DFT results

Crystal  Symmetry  Functional  Lowest optical phonon at the zone centre (negative if imaginary) [cm⁻¹]
NbMoN2  P-6m2  DFT-PBE  150.7